According to r2SCAN, TaNb2Mn3 (space group P4/mmm) has an a of 3.049 Å, a cell length c of 9.150 Å, a ρ of 10.38 g/cm3 and an average distance from each atom to its closest neighbor of 2.640 Å.

According to r2SCAN, Tb2O3 (space group P-3m1) (-1% biaxial strain in the (0001) plane) has a net magnetic moment μ of 2.40 Bohr magnetons per atom.

According to TASK, Be1 Cu1 Ga1 Se3 (space group Cc) ((001)-plane biaxial strain: +0.5%) has a calculated Eg (direct) of 1.780 eV.

According to LDA, antiperovskite Cu4N has a formation energy of 0.20 eV/atom.